{"compound": "(101)-oriented tetragonal La2Ni2In surface", "space_group": "P4/mbm, #127", "system": "3.5 Å film", "method": "DFT-r2SCAN", "remark": "doubtful: it includes the strain energy of another functional's geometry", "surface energy γ [J m-2]": 1.05}